Co3Ga2Ge2 (space group R-3m, No. 166) was studied in DFT-PBEsol, where its formation energy equals -0.3 eV/atom. Mg2Ti5 (space group C2/m, No. 12) (under uniaxial strain of +0.75% in the [010] direction) was studied in EAM (force field), where its energy relative to the unstrained cell equals 0.132 meV/atom and its uniaxial stress, positive in tension equals 0.297 GPa.